* cubic indium phosphide (F4̄3m, cubic), P_{In} center, charge 0, C3v symmetry, atom: the defect's P, with 3 P as neighbours: r²SCAN highest local vibrational mode (LVM) frequency with only this atom allowed to move 314 cm-1, single-atom vibrational frequency along the axis of intermediate stiffness with all other atoms frozen 314 cm-1, Einstein wavenumber along the softest principal axis (all other atoms fixed) 225 cm-1
* hydroxylated (0001) surface of wurtzite ZnO with 5.6 bridging OH groups per nm², surface O atom (bonded to H and 2 Zn; accepting an H bond from O; 0.2 Å above the adsorbate-free surface's top heavy atom) beside intact adsorbed SiF4, surface concentration Γ = 0.92 nm⁻²: r²SCAN+rVV10 (remark: the slab has an unscreened polarization field; a bond of the surface opens) length of the O–H bond 0.96 Å, min. O-Zn bond distance 2.07 Å, maximum bond distance r_max(O–Zn) 2.09 Å, H···A distance as acceptor A in O–H···A 1.72 Å
* Ni(CO)₄ adsorbed on a silicon-terminated NiSi₂(111) slab precovered with 5.2 iodine atoms per nm², in-plane cell area 1.15 nm²: rev-vdW-DF2 (remark: this method missed its lab check on clean surfaces) E_ad (negative = bound) -0.34 eV, adsorption energy difference from the bare surface (positive if weaker) 0.03 eV
* clean Si(001)-2×1, band of the Si-O stretch of OH bonded to Si (mixed with the motion of the slab's own bonds; bend of OH bonded to Si; one mode per cell) at the reacting site after the step H2O(g) → OH* + H* (at the two atoms of one dimer (bare Si and bare Ge)), 2.4 nm² cell: PBEsol (remark: not checked against measurements; the product may have lower forms; rough, from few k-points) in-plane IR intensity per cell (x + y) 100 km/mol